gaseous Sc(C13H28N3)3 (C13H28N3 has SMILES CC(C)N=C([N-]C(C)C)N(C(C)C)C(C)C), from the crystal with space group P21/c, 4 formula units per primitive cell, hypothetical packing copied from the Ce analogue by r2SCAN on an unrelaxed geometry taken from a crystal -> energy of the S = 1 state relative to the S = 0 state 267 kJ mol⁻¹